Calculated properties

HSE06 ΔSCF on r2SCAN+rVV10 geometries predicts that an In atom (in C2H7InNO; bonded to O and N, and to 2 O of the surface) of the adsorbed product of the step O-In(NMe2)2* + H2O → O-In(NMe2)(OH)* + HNMe2 (earlier: In(NMe2)3 monomer binds at O-H and loses NMe2 as HNMe2) on hydroxylated wurtzite ZnO(0001), with 5.6 bridging OH per nm² (coverage 0.92 per nm²) (remark: not checked against measurements; the slab has an unscreened polarization field; the product may have lower forms) has a core-level In 3d5/2 binding-energy shift (relative to In bonded to 3 N in gaseous In(NMe2)3) of -2.73 eV.
r2SCAN ΔSCF on r2SCAN+rVV10 geometries gives a surface In atom (bonded to 3 As, and to N of the adsorbate; 0.2 Å below the adsorbate-free surface's top heavy atom) beside the adsorbed product of the step Hf(NMe2)4 → Hf(NMe2)3* + NMe2* on bare InAs(110) (coverage 0.64 per nm²) (remark: its lab check passed, but had no case like this; the product may have lower forms) an In 3d5/2 CLS relative to the substrate component of -0.36 eV, an In 3d5/2 initial-state shift vs. the substrate line of -0.60 eV and a final-state contribution to the In 3d5/2 core-level shift relative to the substrate peak of 0.24 eV.
r2SCAN ΔSCF on r2SCAN+rVV10 geometries predicts that a surface In atom (bonded to 5 O, and to O of the adsorbate; 1.6 Å below the adsorbate-free surface's top heavy atom) beside reacted acetylacetone (enol) (split into C5H7O2 (on In) and H (on O)) on bixbyite-phase In$_2$O$_3$ (111) surface after fluorination (3.4 × 10¹⁴ bridging F atoms/cm²) (surface coverage 0.56 nm⁻²) (remark: its lab check passed, but had no case like this; other products may be lower) has an In 3d5/2 CLS relative to the substrate component of 0.19 eV, an In 3d5/2 initial-state shift vs. the substrate line of 0.14 eV and a final-state contribution to the In 3d5/2 core-level shift relative to the substrate peak of 0.05 eV.
r2SCAN ΔSCF on r2SCAN+rVV10 geometries predicts that an In atom (bonded to 3 Cl, and to O of the surface) of intact adsorbed InCl3 on Si(100)-(2×1) with every dimer capped by one OH and one H, the OH groups aligned on one side of the row (surface coverage 0.85 nm⁻²) (remark: not checked against measurements; the surface is metastable, as it has a lower form; less sure, as electrons probably drifted into a level that the hole pulls down) has an In 3d5/2 chemical shift referenced to the indium atom bonded to 3 Cl in the free InCl$_3$ molecule of -2.85 eV and a final-state component ΔE$_{final}$ of the In 3d5/2 shift from In bonded to 3 Cl in InCl$_3$ gas of -1.50 eV.
PBEsol ΔSCF on r2SCAN+rVV10 geometries predicts that a surface In atom (bonded to 3 As, and to N of the adsorbate; 0.4 Å below the adsorbate-free surface's top heavy atom) beside intact adsorbed SiMe2(NMe2)2 on clean In$_{0.5}$Ga$_{0.5}$As(110) slab (surface coverage 0.69 nm⁻²) (remark: its lab check passed, but had no case like this; the alloy is an ordered stand-in) has an In 3d5/2 CLS relative to the substrate component of 0.09 eV.
PBEsol ΔSCF on r2SCAN+rVV10 geometries predicts that an In atom (bonded to 2 C, and to F of the surface) of intact adsorbed InMe3 on AlN(0001) with 0.75 F per top-layer Al atom (surface coverage 1.00 nm⁻²) (remark: not checked against measurements; the slab has an unscreened polarization field; partly dissociated, with a bond stretched by over 18%; at best metastable, as a reacted form is lower; a bond of the surface opens) has an indium 3d5/2 core-electron binding energy relative to that of In bonded to 3 C in an isolated In(CH₃)₃ molecule of 1.61 eV.